Calculated properties

## YGaS3 (space group Ama2), Ga on S's site, site 4b at 0.25 0.07 0.71
r²SCAN+rVV10 with HSE06 band edges results
transition level (3+/1+) above E$_{v}$: 1.24 eV
transition level (3+/1+) below E$_{c}$: 1.61 eV
double acceptor level (1-/2-) above E$_{v}$: 2.50 eV
double acceptor level (1-/2-) below E$_{c}$: 0.34 eV

## Ge$_{2}$SeS (space group Pmc2$_{1}$, No. 26), Se monovacancy (V$_{Se}$)
r²SCAN+rVV10 with HSE06 band edges results
full width at half maximum of the emission band at 300 K for electron capture at charge +1: 0.36 eV

## AgIn5Se8 (space group P-42m), interstitial Ag
r²SCAN+rVV10 with HSE06 band edges results
donor level (1+/0) above E$_{v}$: 1.17 eV
donor level (1+/0) below E$_{c}$: 0.02 eV

## Cr$_{2}$GaKO$_{8}$(11$\bar{2}$) (space group C2/m, No. 12), top layer O, then O and 2 O
r2SCAN meta-GGA results
O surface-atom displacement along the outward normal, referenced to the slab center: 0.00 Å

## HgNO$_{4}$H (space group P2$_{1}$/c, No. 14), O monovacancy (V$_{O}$), Wyckoff position 4e at (0.44, 0.2, 0.5)
r²SCAN+rVV10 with HSE06 band edges results
remark: further charges may be stable
double donor level (2+/1+) above E$_{v}$: 0.36 eV
double donor level (2+/1+) below E$_{c}$: 3.42 eV
donor level (1+/0) above E$_{v}$: 1.41 eV
donor level (1+/0) below E$_{c}$: 2.37 eV

## HfNbO4 (space group No. 109), (110) surface, top layer 2 O, then HfNb
r2SCAN meta-GGA results
γ$_{surf}$: 1.22 J m-2

## zircon-type HfSiO$_{4}$, Si monovacancy (V$_{Si}$)
PBE0 results
remark: v_Si(+2) can rearrange into a lower defect; the host may rearrange around v_Si(+2); v_Si(0) can rearrange into a lower defect; v_Si can rearrange into a lower defect
transition level (2+/0) above E$_{v}$: 0.68 eV

## Li$_{4}$Si$_{2}$H(010) (space group Cmmm, No. 65), top layer half a plane of Li$_{2}$H, then Li
r2SCAN meta-GGA results
H surface-atom displacement along the outward normal, referenced to the slab center: 0.09 Å

## rhodochrosite (MnCO3) (space group R-3c), (01-12) surface, ending in half a plane of CO over O, from the bulk band edges
r²SCAN+U results
valence band maximum below the vacuum level: 7.05 eV

## CoPd (space group Cmcm), dilute Al solute
r2SCAN meta-GGA results
remark: it replaces Co; with a chemical potential of 0.0 eV for the replaced atom
solution energy relative to the elemental solute: -1.68 eV

## high-pressure clinoenstatite (MgSiO3) (space group C2/c), P on Si's site
r²SCAN with HSE06 band edges results
no-phonon line energy for hole trapping by the defect in charge state 0: 4.73 eV
reorganisation energy λ for hole capture by a centre of charge 0: 3.57 eV
average phonon energy ⟨ħω⟩ for hole trapping at a defect of charge 0: 54 meV
lower-bound Huang-Rhys factor for capture of a hole by the defect with charge 0: 66.8
classical energy barrier for hole capture by multiphonon emission at charge 0: 0.09 eV

## Rb$_{2}$B$_{12}$H$_{12}$(111) (space group Fm$\bar{3}$, No. 202), top layer 3 H, then Rb
r2SCAN meta-GGA results
γ$_{surf}$: 0.08 J m-2

## CoBO$_{3}$ (space group R$\bar{3}$c, No. 167), O self-interstitial (O$_{i}$), assuming phase equilibrium with the bulk decomposition products
r²SCAN with HSE06 band edges results
remark: further charges may be stable
ΔH$_{f}$ (E$_{F}$ = E$_{VBM}$ + E$_{g}$/2): 4.47 eV

## W$_{2}$C (space group P$\bar{3}$1m, No. 162), dilute Pt solute
r2SCAN meta-GGA results
remark: it replaces W
dissolution energy at saturation: 1.82 eV
volume difference relative to the pure host: 1.9 Å³ per solute atom

## Ca$_{2}$SiSe$_{4}$ (space group Pnma, No. 62), Si-on-Se antisite defect (Si$_{Se}$), 8d site (0.17, 0.54, 0.26)
r²SCAN+rVV10 with HSE06 band edges results
remark: further charges may be stable
no. of unpaired e⁻ (charge +4): 0.00
no. of unpaired e⁻ (charge +2): 0.00
no. of unpaired e⁻ (charge +1): 1
no. of unpaired e⁻ (charge 0): 2
no. of unpaired e⁻ (charge -1): 1
no. of unpaired e⁻ (charge -2): 0.00

## wurtzite-stannite CdCu$_{2}$GeSe$_{4}$, Cu-on-Cd antisite defect (Cu$_{Cd}$)
DD-RSH-CAM results
acceptor level (0/1-) above E$_{v}$: 0.61 eV
acceptor level (0/1-) below E$_{c}$: 0.74 eV

## alpha-KHF$_{2}$, substitutional S on the F site (S$_{F}$)
HSE06 hybrid DFT results
remark: further charges may be stable
triple donor level (3+/2+) above E$_{v}$: 3.16 eV
triple donor level (3+/2+) below E$_{c}$: 6.24 eV
double donor level (2+/1+) above E$_{v}$: 3.31 eV
double donor level (2+/1+) below E$_{c}$: 6.09 eV
donor level (1+/0) above E$_{v}$: 4.14 eV
donor level (1+/0) below E$_{c}$: 5.26 eV

## monoclinic HfO2 (space group P21/c), Ba on Hf's site next to Ba on Hf's site
HSE06 hybrid DFT results
magnetic moment (q = 0): 0 μ_B
magnetic moment (q = -4): 0 μ_B

## CdHgS$_{2}$ (space group P$\bar{4}$m2, No. 115), neutral S monovacancy (V$_{S}$), S-rich growth conditions
r²SCAN+rVV10 results
energy of formation: 1.94 eV

## double perovskite IrInSr$_{2}$O$_{6}$(011), top layer half a plane of In, then O
r2SCAN meta-GGA results
γ$_{surf}$: 1.16 J m-2

## Si, Te–Ge complex (Te$_{Si}$–Ge$_{Si}$)
r2SCAN meta-GGA results
double donor level (2+/1+) above E$_{v}$: 0.42 eV
donor level (1+/0) above E$_{v}$: 0.68 eV

## TiAsTe(011) (space group Immm, No. 71), top layer Te, then As
r2SCAN meta-GGA results
workfunction: 4.98 eV

## C14H10HgN6S2 (space group C2/c), (20-1) surface, ending in CNS (out of CHNS) over H (out of CH2), H (out of CH), half a plane of C, half a plane of C, Hg, HN, half a plane of C, half a plane of C, CHNS, C (out of CH), CH (out of CH2) and 2 N, from the bulk band edges
r²SCAN+rVV10 results
EA: 4.42 eV

## Sr2V0.467Rh0.533O4 (space group I4/mmm), random alloy
r²SCAN+U results
average vanadium–oxygen nearest-neighbour (NN) separation: 1.89 Å
average rhodium–oxygen nearest-neighbour (NN) separation: 2.01 Å

## ZnC$_{6}$H$_{2}$O$_{4}$N$_{2}$·2H$_{2}$O (space group P$\bar{1}$, No. 2), H monovacancy (V$_{H}$), Wyckoff 2i, x = 0.2, y = 0.75, z = 0.64, at equilibrium with the decomposition phases
r²SCAN+rVV10 with HSE06 band edges results
remark: further charges may be stable
ΔH$_{f}$ (E$_{F}$ = E$_{VBM}$ + E$_{g}$/2): 2.08 eV

## C7H6Cl2N4 (space group P21/c), S on Cl's site, site 4e at 0.39 0.1 0.78
r²SCAN+rVV10 with HSE06 band edges results
no. of unpaired e⁻ (charge +1): 0.00
no. of unpaired e⁻ (charge 0): 1
no. of unpaired e⁻ (charge -1): 0.00

## gamma-Sr$_{2}$GeSe$_{4}$, Ge monovacancy (V$_{Ge}$)
r²SCAN+rVV10 with HSE06 band edges results
full width at half maximum of the emission band at 300 K for electron capture at charge +1: 0.40 eV

## Be$_{3}$ZnTe$_{4}$(100) (space group P$\bar{4}$3m, No. 215), top layer half a plane of Be, then 2 Te
r2SCAN meta-GGA results
γ$_{surf}$: 0.62 J m-2

## CuBa$_{2}$O$_{3}$ (space group Immm, No. 71), V$_{Ba}$ migration, ion charge: 2, path: the easiest that leads in all three directions
r²SCAN on a learned potential's paths results
energy barrier for 3D migration: 1.96 eV

## GaLa$_{2}$N$_{3}$(10$\bar{1}$) (space group C2/c, No. 15), top layer LaGa, then LaN$_{2}$, from the bulk band edges
HSE06 hybrid DFT results
valence band maximum below the vacuum level: 3.68 eV

## TiAl3-type Pd$_{3}$Ta(101), top layer half a plane of Pd, then Pd and Ta
r2SCAN meta-GGA results
Pd surface-atom displacement along the outward normal, referenced to the slab center: -0.11 Å

## MoS2 (space group P63/mmc), H migration by the interstitial mechanism, bulk 2H, charge -1
HSE06 hybrid DFT results
2D migration barrier in the (0 0 1) plane: 0.47 eV